Simulation summary

According to rev-vdW-DF2, Sc(cyclo[CCHCHCHCH])CpCl adsorbed on Al/Sc-terminated Al3Sc(111) has an internal Sc-Cl bond length of the adsorbate of 2.55 Å.